| compound | space group | case | functional | result | experimental value |
|---|---|---|---|---|---|
| tetragonal ZrOS | P4/nmm | +3% uniaxial strain along [110] | PBEsol | a 3.612 Å; lattice constant c 6.274 Å; crystal density 5.654 g/cm^3; average nearest-neighbor distance ⟨dNN⟩ 2.357 Å; shortest bond length from S to its first coordination sphere 2.700 Å; distance from S to its farthest first-shell neighbor 3.046 Å | unstrained ZrOS (phase not stated): density 4.87 g/cm³ |
| V5CN4 | I4/m | - | GFN1-xTB (tight binding) | C44 70.38 GPa; νH 0.308; polycrystalline longitudinal sound velocity 6.656 km/s; polycrystalline transverse sound velocity 3.507 km/s; Debye temperature derived from elastic moduli 575.1 K | - |